Simulation summary

Within optB88-vdW//rev-vdW-DF2, HI* on Al-terminated Al3Ti(110) (remark: the same calculation in rev-vdW-DF2 missed its lab check on binding energies; some starts fell apart, so it may be short-lived) is found to have a harmonic free energy of adsorption at 10 Pa (200 °C) of 0.69 eV, a harmonic free energy of adsorption at 10 Pa (300 °C) of 0.90 eV and a harmonic free energy of adsorption at 10 Pa (400 °C) of 1.10 eV.

Within optB88-vdW//rev-vdW-DF2, CH3F* on Al-terminated RuAl(100) (remark: the same calculation in rev-vdW-DF2 missed its lab check on binding energies) is found to have a harmonic free energy of adsorption at 10 Pa (200 °C) of 0.70 eV, a harmonic free energy of adsorption at 10 Pa (300 °C) of 0.90 eV and a harmonic free energy of adsorption at 10 Pa (400 °C) of 1.10 eV.

Within r²SCAN+rVV10//rev-vdW-DF2, SiH3OH adsorbed on Mo(111) (remark: the same calculation in rev-vdW-DF2 missed its lab check on binding energies) is found to have a harmonic free energy of adsorption at 10 Pa (200 °C) of -0.89 eV, a harmonic free energy of adsorption at 10 Pa (300 °C) of -0.64 eV and a harmonic free energy of adsorption at 10 Pa (400 °C) of -0.39 eV.

CH2CNH on the (111) surface of copper was studied in optB88-vdW//rev-vdW-DF2 (remark: the same calculation in rev-vdW-DF2 missed its lab check on binding energies), where its harmonic free energy of adsorption at 10 Pa (200 °C) equals 0.63 eV, its harmonic free energy of adsorption at 10 Pa (300 °C) equals 0.90 eV and its harmonic free energy of adsorption at 10 Pa (400 °C) equals 1.18 eV.

Al(CH3)Cl2 adsorbed on the Al/Ni termination of NiAl(110) was studied in RPBE//rev-vdW-DF2 (remark: the same calculation in rev-vdW-DF2 missed its lab check on binding energies), where its harmonic free energy of adsorption at 10 Pa (200 °C) equals 0.68 eV, its harmonic free energy of adsorption at 10 Pa (300 °C) equals 0.94 eV and its harmonic free energy of adsorption at 10 Pa (400 °C) equals 1.20 eV.

Within RPBE//rev-vdW-DF2, BH2N(CH3)2 on the (110) surface of tungsten (remark: the same calculation in rev-vdW-DF2 missed its lab check on binding energies) is found to have a harmonic free energy of adsorption at 10 Pa (200 °C) of -0.24 eV, a harmonic free energy of adsorption at 10 Pa (300 °C) of 0.05 eV and a harmonic free energy of adsorption at 10 Pa (400 °C) of 0.33 eV.

Within optB88-vdW//rev-vdW-DF2, SiHCl3* on Si-terminated TaSi2(10-12) (remark: the same calculation in rev-vdW-DF2 missed its lab check on binding energies; some starts fell apart, so it may be short-lived) is found to have a harmonic free energy of adsorption at 10 Pa (200 °C) of 0.68 eV, a harmonic free energy of adsorption at 10 Pa (300 °C) of 0.91 eV and a harmonic free energy of adsorption at 10 Pa (400 °C) of 1.14 eV.

Within rev-vdW-DF2, SiI2 adsorbate on Si-terminated RhSi(011) with the MnP structure (lattice axes b < a < c) (remark: this method missed its lab check on binding energies; some starts fell apart, so it may be short-lived) is found to have a harmonic free energy of adsorption at 10 Pa (200 °C) of -1.69 eV, a harmonic free energy of adsorption at 10 Pa (300 °C) of -1.42 eV and a harmonic free energy of adsorption at 10 Pa (400 °C) of -1.15 eV.

C6H6 adsorbed on Ru(10-11) was studied in r²SCAN+rVV10//rev-vdW-DF2 (remark: the same calculation in rev-vdW-DF2 missed its lab check on binding energies), where its harmonic free energy of adsorption at 10 Pa (200 °C) equals -1.85 eV, its harmonic free energy of adsorption at 10 Pa (300 °C) equals -1.59 eV and its harmonic free energy of adsorption at 10 Pa (400 °C) equals -1.32 eV.

H2O on the (211) surface of rhodium was studied in optB88-vdW//rev-vdW-DF2 (remark: the same calculation in rev-vdW-DF2 missed its lab check on binding energies), where its harmonic free energy of adsorption at 10 Pa (200 °C) equals 0.38 eV, its harmonic free energy of adsorption at 10 Pa (300 °C) equals 0.58 eV and its harmonic free energy of adsorption at 10 Pa (400 °C) equals 0.77 eV.

Within rev-vdW-DF2, cyclo[C(CHCH3)CHCHCHCH] adsorbed on Al/Ir-terminated IrAl(110) (remark: this method missed its lab check on binding energies) is found to have a harmonic free energy of adsorption at 10 Pa (200 °C) of -0.96 eV, a harmonic free energy of adsorption at 10 Pa (300 °C) of -0.66 eV and a harmonic free energy of adsorption at 10 Pa (400 °C) of -0.37 eV.

Within r²SCAN+rVV10//rev-vdW-DF2, SiF2 on the (211) surface of iridium (remark: the same calculation in rev-vdW-DF2 missed its lab check on binding energies) is found to have a harmonic free energy of adsorption at 10 Pa (200 °C) of -2.69 eV, a harmonic free energy of adsorption at 10 Pa (300 °C) of -2.44 eV and a harmonic free energy of adsorption at 10 Pa (400 °C) of -2.19 eV.

Al(C2H5)2Cl adsorbed on Al-terminated θ-CuAl2(001) was studied in r²SCAN+rVV10//rev-vdW-DF2 (remark: the same calculation in rev-vdW-DF2 missed its lab check on binding energies), where its harmonic free energy of adsorption at 10 Pa (200 °C) equals -0.26 eV, its harmonic free energy of adsorption at 10 Pa (300 °C) equals 0.01 eV and its harmonic free energy of adsorption at 10 Pa (400 °C) equals 0.28 eV.

Within rev-vdW-DF2, N2 adsorbed on Si/Ti-terminated C54-TiSi2(131) (axes a < b < c) (remark: this method missed its lab check on binding energies) is found to have a harmonic free energy of adsorption at 10 Pa (200 °C) of 0.35 eV, a harmonic free energy of adsorption at 10 Pa (300 °C) of 0.60 eV and a harmonic free energy of adsorption at 10 Pa (400 °C) of 0.83 eV.

Within optB88-vdW//rev-vdW-DF2, HCHO adsorbed on the Ni/Si termination of NiSi(111) (remark: the same calculation in rev-vdW-DF2 missed its lab check on binding energies) is found to have a harmonic free energy of adsorption at 10 Pa (200 °C) of -0.93 eV, a harmonic free energy of adsorption at 10 Pa (300 °C) of -0.66 eV and a harmonic free energy of adsorption at 10 Pa (400 °C) of -0.41 eV.

Within r²SCAN+rVV10//rev-vdW-DF2, CH3NC(CH3)NCH2 adsorbed on the Al/Rh termination of RhAl(110) (remark: the same calculation in rev-vdW-DF2 missed its lab check on binding energies) is found to have a harmonic free energy of adsorption at 10 Pa (200 °C) of -1.35 eV, a harmonic free energy of adsorption at 10 Pa (300 °C) of -1.05 eV and a harmonic free energy of adsorption at 10 Pa (400 °C) of -0.75 eV.

CH3CCH* on Si-terminated Mo5Si3(110) was studied in optB88-vdW//rev-vdW-DF2 (remark: the same calculation in rev-vdW-DF2 missed its lab check on binding energies), where its harmonic free energy of adsorption at 10 Pa (200 °C) equals -1.23 eV, its harmonic free energy of adsorption at 10 Pa (300 °C) equals -0.95 eV and its harmonic free energy of adsorption at 10 Pa (400 °C) equals -0.68 eV.

CH3C(CH2)CH3 adsorbed on Mo/Si-terminated tetragonal MoSi2(110) was studied in rev-vdW-DF2 (remark: this method missed its lab check on binding energies), where its harmonic free energy of adsorption at 10 Pa (200 °C) equals 0.22 eV, its harmonic free energy of adsorption at 10 Pa (300 °C) equals 0.51 eV and its harmonic free energy of adsorption at 10 Pa (400 °C) equals 0.80 eV.

CoCp(CO)2 adsorbed on Al/Co-terminated CoAl(110) was studied in rev-vdW-DF2 (remark: this method missed its lab check on binding energies; the program warned about an electronic state), where its harmonic free energy of adsorption at 10 Pa (200 °C) equals -1.46 eV, its harmonic free energy of adsorption at 10 Pa (300 °C) equals -1.17 eV and its harmonic free energy of adsorption at 10 Pa (400 °C) equals -0.88 eV.

Ni(Me-amd)2 adsorbed on Ni-terminated δ-Ni2Si(100) (axes b < a < c) (Me-amd: N,N'-dimethylacetamidinate) was studied in RPBE//rev-vdW-DF2 (remark: the same calculation in rev-vdW-DF2 missed its lab check on binding energies), where its harmonic free energy of adsorption at 10 Pa (200 °C) equals -0.17 eV, its harmonic free energy of adsorption at 10 Pa (300 °C) equals 0.19 eV and its harmonic free energy of adsorption at 10 Pa (400 °C) equals 0.54 eV.

Within rev-vdW-DF2, HF on the γ-TiAl(110) surface terminated by Al (remark: this method missed its lab check on binding energies; some starts fell apart, so it may be short-lived) is found to have a harmonic free energy of adsorption at 10 Pa (200 °C) of 0.64 eV, a harmonic free energy of adsorption at 10 Pa (300 °C) of 0.82 eV and a harmonic free energy of adsorption at 10 Pa (400 °C) of 1.00 eV.

atomic Cl adsorbed on N/Ti-terminated TiN(100) was studied in r²SCAN+rVV10//rev-vdW-DF2 (remark: the same calculation in rev-vdW-DF2 missed its lab check on binding energies), where its harmonic free energy of adsorption at 10 Pa (200 °C) equals -3.23 eV, its harmonic free energy of adsorption at 10 Pa (300 °C) equals -3.03 eV and its harmonic free energy of adsorption at 10 Pa (400 °C) equals -2.83 eV.

Pt(CH3)2(cod) adsorbed on Si-terminated PtSi(011) (axes b < a < c) (cod: 1,5-cyclooctadiene) was studied in r²SCAN+rVV10//rev-vdW-DF2 (remark: the same calculation in rev-vdW-DF2 missed its lab check on binding energies), where its harmonic free energy of adsorption at 10 Pa (200 °C) equals -1.04 eV, its harmonic free energy of adsorption at 10 Pa (300 °C) equals -0.75 eV and its harmonic free energy of adsorption at 10 Pa (400 °C) equals -0.45 eV.

SiH2Cl2 adsorbed on Si-terminated NiSi2(111) was studied in r²SCAN+rVV10//rev-vdW-DF2 (remark: the same calculation in rev-vdW-DF2 missed its lab check on binding energies), where its harmonic free energy of adsorption at 10 Pa (200 °C) equals 0.79 eV, its harmonic free energy of adsorption at 10 Pa (300 °C) equals 1.02 eV and its harmonic free energy of adsorption at 10 Pa (400 °C) equals 1.24 eV.

Within optB88-vdW//rev-vdW-DF2, HN(CH3)2 on N-terminated ε-TaN(10-11) (remark: the same calculation in rev-vdW-DF2 missed its lab check on binding energies) is found to have a harmonic free energy of adsorption at 10 Pa (200 °C) of -0.71 eV, a harmonic free energy of adsorption at 10 Pa (300 °C) of -0.45 eV and a harmonic free energy of adsorption at 10 Pa (400 °C) of -0.21 eV.

Within r²SCAN+rVV10//rev-vdW-DF2, CH3NH2* on Si-terminated Mo3Si(110) (remark: the same calculation in rev-vdW-DF2 missed its lab check on binding energies) is found to have a harmonic free energy of adsorption at 10 Pa (200 °C) of -0.06 eV, a harmonic free energy of adsorption at 10 Pa (300 °C) of 0.19 eV and a harmonic free energy of adsorption at 10 Pa (400 °C) of 0.44 eV.

Within optB88-vdW//rev-vdW-DF2, CH2NH on the silicon-terminated IrSi(011) surface, Miller index referred to axes b < a < c (remark: the same calculation in rev-vdW-DF2 missed its lab check on binding energies) is found to have a harmonic free energy of adsorption at 10 Pa (200 °C) of -0.25 eV, a harmonic free energy of adsorption at 10 Pa (300 °C) of 0.03 eV and a harmonic free energy of adsorption at 10 Pa (400 °C) of 0.30 eV.

Hacac adsorbed on Co/Si-terminated CoSi(100) (Hacac: acetylacetone (enol)) was studied in r²SCAN+rVV10//rev-vdW-DF2 (remark: the same calculation in rev-vdW-DF2 missed its lab check on binding energies; the slab's lower magnetic state isn't used), where its harmonic free energy of adsorption at 10 Pa (200 °C) equals -0.37 eV, its harmonic free energy of adsorption at 10 Pa (300 °C) equals -0.07 eV and its harmonic free energy of adsorption at 10 Pa (400 °C) equals 0.24 eV.

C2H2 adsorbed on the Si/Ti termination of Ti5Si3(0001) was studied in r²SCAN+rVV10//rev-vdW-DF2 (remark: the same calculation in rev-vdW-DF2 missed its lab check on binding energies; run without spin, with rev-vdW-DF2's change with spin added; the program warned about an electronic state), where its harmonic free energy of adsorption at 10 Pa (200 °C) equals -3.36 eV, its harmonic free energy of adsorption at 10 Pa (300 °C) equals -3.10 eV and its harmonic free energy of adsorption at 10 Pa (400 °C) equals -2.84 eV.

Within optB88-vdW//rev-vdW-DF2, H2O bound to the Si-terminated (210) face of HfSi (unit cell with b < c < a) (remark: the same calculation in rev-vdW-DF2 missed its lab check on binding energies) is found to have a harmonic free energy of adsorption at 10 Pa (200 °C) of 0.12 eV, a harmonic free energy of adsorption at 10 Pa (300 °C) of 0.33 eV and a harmonic free energy of adsorption at 10 Pa (400 °C) of 0.55 eV.